Simulation summary

* O-MoO$_2$Br*-bearing amorphous WO$_3$ surface (4.1 OH per nm², representing native WOx) formed by O-H* + MoO$_2$Br$_2$ → O-MoO$_2$Br* + HBr, H2 adsorbed, in-plane cell area 1.46 nm²: r²SCAN+rVV10 (remark: one patch of a glass that a learned potential made) shortest distance from the molecule's H to the surface's O 2.72 Å, net Bader charge of the adsorbed molecule 0.01 e
* non-crystalline TiO$_2$ (OH coverage 4.1 nm⁻²) carrying the adduct of O-H* + Ru(cymene)(chd) → O-Ru(cymene)(chd·H)*, H2 adsorbed, in-plane cell area 1.46 nm²: r²SCAN+rVV10 (remark: one patch of a glass that a learned potential made) shortest distance from the molecule's H to the surface's O 2.59 Å, net Bader charge of the adsorbed molecule 0.00 e
* methylated amorphous SiO$_2$ with 2.8 × 10¹⁴ Si-CH$_3$/cm² and 1.4 × 10¹⁴ OH/cm² (SiOCH model), dicarbonyl(cyclopentadienyl)cobalt adsorbed on a full inhibitor layer of acetic acid (bound by AcOH + OH* → C2H3O2* + H2O; 0.7 per nm²), in-plane cell area 1.45 nm²: r²SCAN+rVV10 (remark: one patch of a glass that a learned potential made; the slab may have a lower form) shortest distance from the molecule's H to the surface's O 2.43 Å, height of the precursor's Co above the undisturbed layer's top heavy atom -1.5 Å, net Bader charge of the adsorbed molecule 0.02 e
* clean (111) facet of Pt, H2O adsorbed on a full inhibitor layer of butylphosphonic acid (bound by BuPO3H2 → PC4H10O3* + ½ H2; 4.8 per nm²), in-plane cell area 1.67 nm²: r²SCAN+rVV10 shortest distance from the molecule's H to the surface's O 1.74 Å, net Bader charge of the adsorbed molecule -0.02 e
* wurtzite-structure (B4) CoO(0001) with 5.7 bridging OH per nm², standing in for the native oxide of cobalt, bis(ethylcyclopentadienyl)ruthenium adsorbed on a full inhibitor layer of butylphosphonic acid (bound by BuPO3H2 → PC4H10O3* + H*; 2.8 per nm²), in-plane cell area 1.40 nm²: r²SCAN+rVV10 shortest distance from the molecule's H to the surface's O 2.43 Å, height of the precursor's Ru above the undisturbed layer's top heavy atom -0.6 Å, net Bader charge of the adsorbed molecule 0.02 e
* amorphous MoO3 with 4.1 OH per nm² (a model of molybdenum's native oxide), carrying the product of O-H* + Mo(NtBu)2(NMe2)2 → O-Mo(NtBu)2(NMe2)* + HNMe2, H2 adsorbed, in-plane cell area 1.46 nm²: r²SCAN+rVV10 (remark: one patch of a glass that a learned potential made) shortest distance from the molecule's H to the surface's O 2.58 Å, net Bader charge of the adsorbed molecule 0.00 e
* disordered RuO2 layer on Ru(0001), with 3.8 OH per nm² (a model of ruthenium's native oxide), bis(ethylcyclopentadienyl)ruthenium adsorbed on a full inhibitor layer of acetylacetone (enol) (bound by Hacac + OH* → C5H7O2* + H2O; 2.5 per nm²), 1.57 nm² cell: r²SCAN+rVV10 (remark: one patch of a glass that a learned potential made) shortest distance from the molecule's H to the surface's O 2.35 Å, height of the precursor's Ru above the undisturbed layer's top heavy atom -0.5 Å, net Bader charge of the adsorbed molecule 0.08 e